When dissociation of adsorbed SiCl₂CH₃ into SiClCH₃* and Cl* on Si-terminated t-WSi₂(112) (tetragonal) is calculated with rev-vdW-DF2 (remark: not checked against measurements), the ΔE_rxn (species adsorbed separately) is -0.36 eV.
We ran rev-vdW-DF2 on the loss of one H atom from adsorbed MoO(C₂H₅)Cl₃ to the Mo(110) surface, leaving MoO(C₂H₄)Cl₃* and H* (remark: this method puts whole depositions too far uphill) and found that its ΔE_rxn (species adsorbed separately) is -0.89 eV.
We ran RPBE//rev-vdW-DF2 on the loss of one H atom from adsorbed CCCCHO to the Ru(101̄1) surface, leaving CCCCO* and H* (remark: not checked against measurements) and found that its ΔE_rxn (species adsorbed separately) is 0.07 eV.
We ran RPBE//rev-vdW-DF2 on the reaction CHNH2* → CNH2* + H* on Mo/N-terminated β-Mo2N(001) (remark: not checked against measurements) and found that its ΔE_rxn (species adsorbed separately) is -0.48 eV.
We ran r2SCAN+rVV10 on the etch step (*Ge)(*Si)(*SiH)SiH + H(g) → (*Ge)(*SiH)SiH2 + *Si• (H• breaking the Si-Si back bond; Ge in place of one of the site's Si neighbours) on Si(100)-(2×1), with one H on each dimer atom (1.18 nm² cell) (remark: not checked against measurements) and found that its reaction energy referenced to the separated reactants is -1.02 eV.
When the reaction [C6H13S]* + MoCl5 → Cl* + [C6H13S]MoCl4 at a full inhibitor layer of hexanethiol (bound by HexSH + OH* → C6H13S* + H2O; 4.5 per nm²) on amorphous Al2O3 with 7.2 OH per nm² (1.11 nm² cell) is calculated with r2SCAN+rVV10 (remark: not checked against measurements; one patch of a glass that a learned potential made; the separated products may be too high; the slab has a lower form), the overall reaction energy, separated reactants to separated products is -0.26 eV.
We ran ωB97M-V//r2SCAN+rVV10 on the reaction O-H* + SiPh(OMe)3 → O-SiPh(OMe)2* + MeOH (SiPh(OMe)3 = trimethoxy(phenyl)silane) on methylated amorphous SiO2 (a model of SiOCH), with 2.8 Si-CH3 and 1.4 OH per nm² (1.45 nm² cell) (remark: not checked against measurements; one patch of a glass that a learned potential made; the slab may have a lower form) and found that its energy of the adsorbed products relative to the separated reactants is -1.09 eV, its overall reaction energy, separated reactants to separated products is -0.64 eV, its ΔE_rxn (separated reactants → separated products, surface annealed) is -0.82 eV and its ΔE_des (gaseous product) is 0.45 eV.
We ran r2SCAN+rVV10 on the reaction MoCl5 → MoCl5* (between the inhibitors) at a full inhibitor layer of C6H6 (bound by C6H6 → C6H5* + ½ H2; 2.7 per nm²) on clean W(110) (slab cell with a surface area of 1.48 nm²) (remark: not checked against measurements; the inhibitors move aside, over an unknown barrier) and found that its energy of the adsorbed products relative to the separated reactants is -1.98 eV.
We ran r2SCAN+rVV10//rev-vdW-DF2 on cleavage of CHCHCHCHCHC* into CHCHCHC* and C₂H₂* on γ-TiAl(110) terminated by Al (remark: not checked against measurements; the slab's lower magnetic state isn't used) and found that its ΔE_rxn (species adsorbed separately) is -0.75 eV.
We ran RPBE//rev-vdW-DF2 on the loss of one H atom from adsorbed PH₂ to the Rh(111) surface, leaving PH* and H* (remark: not checked against measurements) and found that its ΔE_rxn (species adsorbed separately) is -0.58 eV.
When the reaction [C2H5O]* + Hf(NMe2)4 → NMe2* + [C2H5O]Hf(NMe2)3 (Hf(NMe2)4 = tetrakis(dimethylamido)hafnium) at a full inhibitor layer of ethanol (bound by EtOH + OH* → C2H5O* + H2O; 5.9 per nm²) on amorphous HfO₂ surface bearing 6.7 OH groups per nm² (slab cell with a surface area of 1.19 nm²) is calculated with r2SCAN+rVV10 (remark: not checked against measurements; one patch of a glass that a learned potential made), the energy of the adsorbed products relative to the separated reactants is -0.28 eV and the overall reaction energy, separated reactants to separated products is 0.43 eV.
When the reaction H* + H* → H2(g) (recombinative desorption) at two neighbouring top atoms (C-H and C-H) on H-covered 4H-SiC(000-1) (0.98 nm² cell) is calculated with r2SCAN+rVV10 (remark: not checked against measurements; its electronic state is in doubt), the reaction energy to the adsorbed products, before desorption is 4.08 eV and the desorption energy of the volatile product is 0.06 eV.
When the reaction Ni(Me-amd)* + O* → Ni(CH3NC(CH3)NCH2)* + OH* on Ni(111) (Me-amd: N,N'-dimethylacetamidinate) is calculated with r2SCAN+rVV10//rev-vdW-DF2 (remark: this method puts whole depositions too far uphill), the ΔE_rxn (species adsorbed separately) is -0.05 eV.
We ran r2SCAN+rVV10//rev-vdW-DF2 on loss of one Br atom from adsorbed SiBr₂CH₃ to the surface, forming SiBrCH₃* and Br*, on Si-terminated NbSi₂(101̄2) (remark: not checked against measurements) and found that its ΔE_rxn (species adsorbed separately) is -0.61 eV.
When the reaction CCCC* → 2 C2* on Si-terminated TaSi2(10-12) is calculated with RPBE//rev-vdW-DF2 (remark: not checked against measurements), the ΔE_rxn (species adsorbed separately) is 0.87 eV.
When the reaction Ti(CH3)* + H* → Ti* + CH4* on Si-terminated TiSi(210) (axes b < c < a) is calculated with optB88-vdW//rev-vdW-DF2 (remark: this method puts whole depositions too far uphill), the ΔE_rxn (species adsorbed separately) is 0.26 eV.